Computed values

rSCAN run on CsCl-type cobalt monosilicide (remark: doubtful: it includes the strain energy of another functional's geometry) finished: E − E(P213) = 160.3 meV/atom